DFT results

Task: estimate the r²SCAN+D3(BJ)-ATM result for Sr2MgB2S6 (C2/m).
Answer: theoretical largest spacing between adjacent energy levels near the Fermi level 1.977 eV and theoretical energy of the lowest unoccupied state relative to the highest occupied state 1.977 eV